Computed values

| Formula | Symmetry | Case | Method | Remark | Result |
|---|---|---|---|---|---|
| ligand redistribution RuOF4(g) + TiCl4(g) → RuOClF3(g) + TiCl3F(g) | - | - | ωB97X-D3(BJ) | - | entropy of activation at 298 K with respect to the free reactants (singlet channel, 1 bar standard state) -160.7 J/(mol K); zero-point energy correction to the activation enthalpy from separated reactants (singlet pathway) 1.4 kJ mol⁻¹ |
| aqueous equilibrium [Hg(C2H3O2)(H2O)3]⁺ + C2H3O2⁻ + H2O ⇌ [Hg(C2H3O2)2(H2O)4] | - | ligand, in any protonation state: acetate | PBE0-D3(BJ)/SMD//B3LYP-D4 with 12 explicit outer waters | the same calculation in ωB97M-V/SMD missed its lab check; the method's mean absolute error on like measurements is 3.3 log units; a structure keeps a stray imaginary mode | base-10 logarithm of the binding constant K at 25 °C 2.9 |
| clean Ir(111) surface | - | band of the antisymmetric Ru-O stretch of O bonded to Ir and Ru (one mode per cell) at the reacting site after the step RuO4 → RuO3* + O*, 1.0 nm² surface cell | rev-vdW-DF2 | such values missed their lab check in r2SCAN+rVV10; the product may have lower forms | harmonic wavenumber 647 cm-1 |
| a free-standing (111) film of 6 cation layers cut from polar orthorhombic (Pca21) HfO2 | - | polar axis c, 1×2 cell, with 2 × (OH⁻ added on the positive face and H⁺ added on the negative face), doped with 1 Si for Hf per 90 Å² cell, dopants in the outermost cation layer at the polarization's positive face | one-shot HSE06 on r²SCAN+rVV10 orbitals and geometries | not checked against measurements; sensitive to the arrangement of H; the k-mesh can miss a band edge | ionisation energy EI on the P+ side 7.63 eV; ionisation energy at the polarisation's negative face 7.05 eV; electron affinity (positive polarization face) 2.01 eV; electron affinity (EA) on the face with negative polarisation charge 1.44 eV; computed electronic band gap (counting any surface states) 5.6 eV |
| Br at the Σ3 (111)[1-10] symmetric tilt grain boundary in fcc Cu | - | one solute atom per 0.66 nm² | r2SCAN | this method missed its lab check | solute binding energy at the most stable site relative to a substitutional site in bulk Cu, negative if bound 0.01 eV |
| OH-terminated m-HfO2(-111) (terminal OH: 2.3 nm⁻², bridging OH: 2.3 nm⁻²) | - | surface O atom (bonded to 3 Hf, and to Si of the adsorbate; 1.4 Å below the adsorbate-free surface's top heavy atom) beside the adsorbed product of the step O-SiH2(NHtBu)* + H2O → O-SiH2(OH)* + tBuNH2 (earlier: SiH2(NHtBu)2 binds at O-H and loses NHtBu as tBuNH2), adsorption density 0.76 nm⁻² | r²SCAN on r²SCAN+rVV10 geometries | the product may have lower forms | Bader charge on O in the ground state -1.47 e; final-state partial charge on O from Bader analysis, including the charge of the core hole -0.89 e |
| dissociation of adsorbed SiH3Cl into SiH2Cl* and H* on the Ni/Si-terminated (111) surface of NiSi at a Cp precoverage of 1.9 nm⁻² | - | supercell area of 1.54 nm² | rev-vdW-DF2 | this method missed its lab check on clean surfaces' barriers; the surface itself rearranges | reverse Ea relative to isolated adsorbed products 1.41 eV; transition-state level on the energy profile, with the gas-phase reactant as zero -0.25 eV |
| the reaction acac* → CH3CCHC(CH3)O* + O* on Al/Cu-terminated θ-CuAl2(101) | - | acac: acetylacetonate | RPBE//rev-vdW-DF2 | - | forward barrier Ea,fwd, referenced to the adsorbed reactant 1.10 eV |
| cubic GaP | - | Ga_P, charge +1, spin 3/2, about Td symmetry, nucleus: P with 4 Ga at 2.35 to 2.36 Å, 7.72 Å from the atom with the most spin, mean of 12 alike | HSE06 | the ground state is unsure | spin density integrated over the atom's Voronoi cell 0.015 electrons; integrated s spin density inside the atomic PAW sphere 0.001 electrons; p-orbital spin population in the atom's PAW sphere 0.009 electrons |
| indium gallium oxide (amorphous, 1 In per 1 Ga) | - | O atom (neighbours In at 2.04 Å (which has 5 O), In at 2.05 Å (6 O), In at 2.16 Å (5 O)), defect-free, melt-quenched sample 6, broadened by 1 eV, energy scale aligned to the experimental peak of ZnO | LAK with a full core hole on r²SCAN geometries | such values missed their lab check; a learned potential made the glass | O K-edge NEXAFS peak position (5th of 5) 547.0 eV |
| clean Ru(0001) surface | - | C atom (bonded to H, 2 C and Co; C-C 1.46 Å, C-Co 2.11 Å) of intact adsorbed CoCp2, adsorption density 0.99 nm⁻² | RPBE ΔSCF on r²SCAN+rVV10 geometries | not checked against measurements; may be in another magnetic state | XPS chemical shift of C 1s vs. C bonded to 4 H in CH4(g) (adsorbate-free surface work function added) -0.97 eV |
| clean (110) facet of NiAl | - | ordered monolayer of the phosphonic acid C4H11O3P (R-PO(OH)2 → RPO3H* + ½ H2, R = butyl), molecules packed at 4.33 per nm², 1 to a cell | rev-vdW-DF2 | - | number of tail bonds in the gauche conformation 0 per cell; number of adsorbate–surface bonds averaged over the molecules 2 per molecule; mean bonding distance between oxygen in the molecule and aluminum in the surface 1.90 Å |
| Pt(CH2CHCH2) + O → Pt(CH2CCH2) + OH reaction with all species adsorbed on Pt(111) | - | - | harmonic transition-state theory on RPBE//rev-vdW-DF2 | - | 200 °C forward rate constant per site at unit coverages, log10(k/s⁻¹) -2.7; 300 °C forward rate constant per site at unit coverages, log10(k/s⁻¹) 0.0; 400 °C forward rate constant per site at unit coverages, log10(k/s⁻¹) 1.9; log10 of the backward rate constant in site⁻¹ s⁻¹ at 300 °C and unit coverages 3.2 |
| amorphous-phase Ga2O3 | - | O atom (bonded to 3 Ga; 2.83 Å from the defect) at an O vacancy (charge 0; the missing O was bonded to 3 Ga; nearest metals Ga at 1.4 Å, Ga at 1.7 Å, Ga at 2.5 Å, Ga at 3.3 Å and Ga at 3.4 Å) | r2SCAN | such values missed their lab check; a learned potential made the glass | ¹⁷O QCC (C_Q) 6.66 MHz; ηQ 0.36 |
| amorphous indium gallium zinc oxide with an atomic ratio of In:Ga:Zn = 1:2:1 | - | O atom (bonded to 2 In and 2 Ga at 1.92 to 2.52 Å), defect-free, melt-quenched sample 8 | LAK on r²SCAN geometries | such values missed their lab check; a learned potential made the glass | ¹⁷O QCC (C_Q) -3.85 MHz |
| bare (110) face of InAs | - | C atom (in C2H6Al; bonded to 3 H and Al; C-Al 1.98 Å) of the adsorbed product of the step AlMe3 → AlMe2* + Me*, adsorption density 0.64 nm⁻² | PBEsol ΔSCF on r²SCAN+rVV10 geometries | its lab check passed, but had no case like this; the product may have lower forms | C 1s BE (vs. E_vac of the adsorbate-free surface, one-point calibration to experiment) 288.33 eV |
| SiH3Cl adsorbed on Si-terminated TaSi2(10-12) precovered with 7.9 Br per nm² | - | supercell area of 1.53 nm² | rev-vdW-DF2 | the surface itself rearranges; an adsorbed state may be short-lived; the layer has a lower arrangement that the search missed; may include a further rebuilding of the surface | adsorbate net charge from Bader charge analysis 0.00 e; adsorption-induced work function change -0.17 eV; highest adsorbate normal-mode frequency (harmonic approximation) 2201 cm-1 |
| α-Ge | - | Nb_Ge, at the measured lattice, charge -1, spin 1, about Td symmetry, nucleus: Nb with 4 Ge at 2.53 Å, part of the defect and with the most spin | HSE06 | - | spin density integrated over the atom's Voronoi cell 1.630 electrons; integrated s spin density inside the atomic PAW sphere 0.017 electrons; p-orbital spin population in the atom's PAW sphere 0.006 electrons; d-orbital spin population in the atom's PAW sphere 1.282 electrons |
| monoclinic ZrO2 | P21/c | Si on Zr's site next to Y on Zr's site, charge 0, spin 1/2, about C1 symmetry, nucleus: O with 3 Zr at 2.12 to 2.27 Å and 1 O at 2.18 Å, with the most spin | DD-PBE0 on HSE06 geometries | a lower, rearranged state exists | ¹⁷O A_iso -34.2 MHz; axial component of the ¹⁷O hyperfine tensor, (A∥ − A_iso)/2 -96.2 MHz; ¹⁷O NQCC -9.80 MHz; spin density integrated over the atom's Voronoi cell 0.609 electrons |
| aqueous conversion of [Sn(C3H2O4)2]²⁻ (seesaw, singlet, ligand bound by 4 carboxyl O) to [Sn(C3H2O4)2(H2O)]²⁻ (seesaw, singlet, ligand bound by 3 carboxyl O) | - | balanced by liquid water; ligand, in any protonation state: malonate | PBE0-D3(BJ)/SMD//B3LYP-D4 with no outer waters | not checked against measurements | standard ΔG at 25 °C 24.6 kJ mol⁻¹ |
| gas-phase dissociative electron attachment e⁻ + CoCp(C2Me2)(CO) → CoCp(CO)⁻ + MeC≡CMe | - | C2Me2: 2-butyne | B2GP-PLYP-D3(BJ)//ωB97X-D3(BJ) | not checked against measurements; the double hybrid and the other functionals disagree | thermochemical threshold Eth(0 K) 1.50 eV |
| elementary step cyclo[CCHCHCHCH]_ads → CHCHCHCHC_ads at the Al/Ru-terminated RuAl(110) surface | - | - | RPBE//rev-vdW-DF2 | not checked against measurements | ΔrE for separately adsorbed species -0.33 eV |
| C-doped InAlP2 (P-4m2, 1.4×10²¹ cm⁻³, 12.5% of In sites substituted) | - | ordered alloy, charge-neutral dopants repeated periodically, cell at the pristine-host r2SCAN lattice, dopant site symmetry m (Cs), spin-orbit omitted | r2SCAN | not checked against measurements; another form is close in energy, and other methods may prefer it; other states lie between the host-like edges | computed Eg(doped) − Eg(undoped), taken between host-like band edges -0.046 eV |
| chd adsorbed on Mo(110) precovered with 2.3 (Cp) per nm² | - | 1.75 nm² cell, chd: 1,3-cyclohexadiene | rev-vdW-DF2 | this method missed its lab check on clean surfaces; the clean surface's cell may differ in width | ΔE_ads relative to the clean surface (positive = weaker adsorption) 0.49 eV |